{"compound": "SiGe5P8", "space_group": "Pm", "method": "DFT-PBE", "remark": "doubtful: the cell and its end members may not have kept one structure", "mixing energy relative to Si3P4 and Ge3P4 in the P63/m structure [meV atom⁻¹]": 4.225}
{"compound": "SiGe2P4", "space_group": "P21/m", "method": "DFT-PBE", "remark": "doubtful: the cell and its end members may not have kept one structure", "mixing energy relative to Si3P4 and Ge3P4 in the P63/m structure [meV atom⁻¹]": 5.444}